cubic gallium(III) phosphide, tungsten substituting for gallium, charge +1, spin 1, about Td symmetry, nucleus: P with 4 Ga at 2.35 to 2.37 Å, 4.54 Å from the atom with the most spin, mean of 12 alike | HSE06 (remark: the isotropic part lacks core polarization) | ³¹P A-tensor principal component of least magnitude 0.70 MHz | ³¹P hyperfine parameter Ayy (principal value of intermediate magnitude) 2.06 MHz | largest-magnitude eigenvalue of A(³¹P) 2.12 MHz